* a-InGaZnO$_4$ (cooling rate 270 K/ps), O atom (bonded to 1 Ga and 3 Zn; 3.29 Å from the defect) at interstitial H (charge -1; as a hydroxyl; nearest metals Ga at 2.2 Å, Ga at 2.3 Å, Ga at 2.6 Å, Zn at 2.7 Å and Ga at 2.8 Å): HSE06 on r2SCAN geometries (remark: such values missed their lab check; a learned potential made the glass; metals trap two of the electrons, and in HSE06 such forms are almost never as stable as charge +1; includes a lasting rearrangement of the glass) ¹⁷O quadrupole coupling C_Q (eQV_zz/h) 2.72 MHz